Crystal, Case, Theory, Remark, Change in vacuum level on adsorption (after minus before) [eV]
amorphous SiO2 with 4.1 OH groups/nm², "intact adsorbed Zr(NMe2)4, coverage 0.69 per nm²", r2SCAN on r2SCAN+rVV10 geometries, "one small patch, and a learned potential made the glass; the surface is metastable, as it has a lower form; at best metastable, as a reacted form is lower", -0.53